Simulation summary

* interstitial H near the interface of SiO2 on the polar faces of 4H-SiC, 4.7 Å into the 4H-SiC from interface 2, the C face, (000-1), of 4H-SiC against SiO2, bonded to 1 C + 1 Si at charge +1, bonded to 3 Si at charge -1: DFT-r2SCAN (remark: one site in one model; shallow levels aren't counted) stable charge state at the VBM of 4H-SiC 1 e, q at E_F = E_CBM (4H-SiC) -1 e